Calculations on Hf2TiVO8 (space group Cm) (-1.5% uniaxial strain along [001]) with DFT (PBEsol) (remark: doubtful) yield a directional harmonic mean hole mass ⟨1/m_h*⟩⁻¹ of 5.869 m0.

With PET-OMAD-S (machine-learned potential), we obtain for a two-dimensional structure of MoSSe (isotropic in-plane strain of +1.2%) a lowest q = 0 optical phonon frequency ν_opt (minus sign if imaginary) of 121.2 1/cm.